With SCAN+rVV10, we obtain for Ca₂LaInS₄ [P2/m] ((001) biaxial strain, ε = +1.2%) a volume of 25.6 Å³/atom.

With PBEsol+DMFT, we obtain for Fe₂Si [P3̄m1] ((0001) biaxial strain, ε = +0.5%) a maximum long-time d-shell magnetic moment in the paramagnetic phase of 2.306 μB and a maximum instantaneous local moment of a d shell of 2.577 μB.